formula, functional, valence band offset (film relative to the substrate) [eV], conduction band offset (film relative to the substrate) [eV]
"MgAl2O4(100)/tetragonal BaTiO3(100) interface, lattice match 2", r2SCAN+rVV10 with HSE06 band edges, -1.75, 2.23